First-principles data

An ordered monolayer of the aminosilane C15H36N2Si (O-H* + R-SiMe2(NMe2) → O-SiMe2R* + HNMe2, R = 11-aminoundecyl) on hexagonal 4H-SiC(0001) with one OH per top-layer Si (3.05 molecules per nm², 1 per cell) was studied in BEEF-vdW on rev-vdW-DF2 geometries (remark: not checked against measurements; on the hexagonally stacked one of this polytype's two terraces), where its average reaction energy per adsorbate (uncoated surface and gas as reference, negative = favourable) equals -0.63 eV.
Within r²SCAN+rVV10 on rev-vdW-DF2 geometries, an ordered monolayer of the phosphonic acid C11H25O3P (R-PO(OH)2 → RPO3H* + ½ H2, R = undecyl) on (110) face of bare tantalum (5.21 molecules per nm², 2 per cell) (remark: not checked against measurements) is found to have an average reaction energy per adsorbate (uncoated surface and gas as reference, negative = favourable) of -4.12 eV and a surface work function prior to functionalisation of 5.00 eV.